First-principles data

r²SCAN run on monoclinic hafnium dioxide (space group P2₁/c), defect pair of interstitial F and interstitial H, net spin moment: 1 μB for charge -1, 0 μB for charge -2, metastable defect configuration for charge -1 (remark: one charge is never the lowest (negative U); the pair isn't bound at some charges) finished: mass-weighted displacement ΔQ between the charge states (-1/-2) = 3.38 amu^½ Å, largest displacement of an atom between the charge states (-1/-2) = 0.42 Å
r²SCAN run on quartz (silicon dioxide) (space group P3₂21), Au at the Si position, total spin moment of 1 μB in the 0 charge state and 0 μB in the -1 charge state finished: mass-weighted displacement ΔQ between the charge states (0/-1) = 2.36 amu^½ Å, largest displacement of an atom between the charge states (0/-1) = 0.17 Å
HSE run on hexagonal gallium(III) nitride, Ga-on-N antisite defect, total spin moment of 1 μB in the -1 charge state and 0 μB in the -2 charge state finished: mass-weighted displacement ΔQ between the charge states (-1/-2) = 1.85 amu^½ Å, largest displacement of an atom between the charge states (-1/-2) = 0.09 Å
HSE run on elemental silicon-I, defect pair of a substitutional Ga dopant and interstitial C, net spin moment: 1 μB for charge 0, 0 μB for charge -1, metastable defect configuration for charge 0 finished: mass-weighted displacement ΔQ between the charge states (0/-1) = 1.05 amu^½ Å, largest displacement of an atom between the charge states (0/-1) = 0.12 Å
HSE run on O vacancy near the interface of SiO₂ on the ±c polar faces of 4H-SiC, 3.8 Å from the C-face 4H-SiC (0001̄) interface (interface 2) into the amorphous SiO₂, bonded to 2 Si (remark: one site in one model; this method missed its lab check; includes rebonding) finished: mass-weighted displacement ΔQ between the charge states (+2/0) = 15.9 amu^½ Å
HSE run on β-trisilicon tetranitride, Mg at the Si position, total spin moment of 2 μB in the 0 charge state and 1 μB in the -1 charge state finished: mass-weighted displacement ΔQ between the charge states (0/-1) = 1.05 amu^½ Å, largest displacement of an atom between the charge states (0/-1) = 0.09 Å
HISS run on monoclinic hafnium zirconate (HfZrO₄) (space group Pc), W at the Hf position, total spin moment of 1 μB in the -5 charge state and 0 μB in the -6 charge state (remark: one charge is never the lowest (negative U); the same atoms are lower as another defect; an unsure charge correction) finished: mass-weighted displacement ΔQ between the charge states (-5/-6) = 5.57 amu^½ Å, largest displacement of an atom between the charge states (-5/-6) = 0.38 Å
HISS run on beta-gallia, C at the O position, 3-coordinate O site, mean O–Ga bond length 1.87 Å, spin-only moments 0 μB (charge 0) and 1 μB (charge -1) finished: mass-weighted displacement ΔQ between the charge states (0/-1) = 4.10 amu^½ Å, largest displacement of an atom between the charge states (0/-1) = 0.63 Å
HSE run on 4H-SiC (space group P63mc), Co on Si's site, on the hexagonal site of Si, net spin 3 μB at charge 0 and 4 μB at charge -1, in a metastable form at charge 0 (remark: the spin is unsure) finished: mass-weighted displacement ΔQ between the charge states (0/-1) = 0.71 amu^½ Å, largest displacement of an atom between the charge states (0/-1) = 0.05 Å
r²SCAN run on monoclinic zirconium oxide, Te at the O position, 4-coordinate O site, mean O–Zr bond length 2.21 Å, spin-only moments 0 μB (charge +4) and 1 μB (charge +3) (remark: it has rearranged away from the named sites; one charge is never the lowest (negative U)) finished: mass-weighted displacement ΔQ between the charge states (+4/+3) = 3.57 amu^½ Å, largest displacement of an atom between the charge states (+4/+3) = 0.26 Å
HSE run on CuAu-type InGaAs₂, missing Ga atom, total spin moment of 1 μB in the -2 charge state and 0 μB in the -3 charge state finished: mass-weighted displacement ΔQ between the charge states (-2/-3) = 4.05 amu^½ Å, largest displacement of an atom between the charge states (-2/-3) = 0.28 Å
r²SCAN run on wurtzite AlN (space group P63mc), Y on Al's site next to a vacancy of Al, net spin 1 μB at charge -2 and 0 μB at charge -3, in a metastable form at charge -2 finished: mass-weighted displacement ΔQ between the charge states (-2/-3) = 2.72 amu^½ Å, largest displacement of an atom between the charge states (-2/-3) = 0.46 Å